Simulation summary

- zinc tin nitride [Pmc2₁]: r²SCAN cell volume per atom 13.4 A^3/atom
- Rh6CuIn5 [Cmmm]: r²SCAN cell volume per atom 15.8 A^3/atom